## α-OsP4 (010), film thickness 4.7 Å
DFT (r2SCAN) results
ionization energy: 5.45 eV

## Fe1 Pt5 (#189)
HSE03 results
total magnetic moment per atom: 0.95 μ_B/atom

## L12 VCo3
hybrid DFT (HSE06) results
theoretical VBM–CBM gap: 0.00 eV

## H1 I1 O1 Pb1, substitutional phosphorus impurity at the oxygen site (P_O) in a sheet, 25% P-doped
vdW-DF-cx results
remark: doubtful
vacuum work function: 4.76 eV

## Ni2Sn (P63/mmc)
DFT (PBEsol) results
bulk modulus B: 170 GPa

## In6 Y1 Zn1 (#123), substitutional aluminum impurity at the indium site (Al_In) (site 1 of 2), substituted fraction x = 1/24
OFR2 results
remark: doubtful: it includes the strain energy of another functional's geometry
ΔE_sub: 0.30 eV

## Ag1 F4 Sc1 (010) (#14), film thickness 7.8 Å
DFT (PBEsol) results
mean NN distance: 2.007 angstrom
height difference between the highest and lowest nuclei in the film: 6.966 angstrom
separation of the closest pair of atoms: 1.904 angstrom

## Ta2MoO6 (C2/m)
hybrid DFT (HSE06) results
total magnetic moment per atom: 0.44 μ_B/atom

## Cu2 Ti3 (101) (#139), film thickness 12.0 Å
hybrid DFT (HSE06) results
theoretical VBM–CBM gap: 0.00 eV

## Fe3 S8 (#148)
DFT (PBEsol) results
a: 7.661 angstrom
c-axis length: 9.265 angstrom

## PdAuAgIn (P42/mmc), neutral Au-on-In antisite, 32-atom cell
DFT (r2SCAN) results
average outward displacement of the defect's nearest neighbors: -0.006 angstrom
largest displacement magnitude among host-lattice atoms: 0.051 angstrom

## In3 Sc1 Zr2 (#65), substitutional titanium impurity at the scandium site (Ti_Sc), substituted fraction x = 1/6
hybrid DFT (HSE06) results
density of states N(E) averaged over approximately E_F ± 0.4 eV: 0.488 states/eV per atom
degree of spin polarisation around E_F: -6.90 %
largest local spin magnetic moment μ_spin: 1.442 Bohr magnetons